{"compound": "rhombohedral NaLiTaNbO6", "space_group": "R3, #146", "method": "DFT-LDA", "remark": "doubtful: it includes the strain energy of another functional's geometry", "excess enthalpy over a mechanical mixture of R3 Li2TaNbO6 and R3 Na2TaNbO6 [meV atom⁻¹]": 18.24}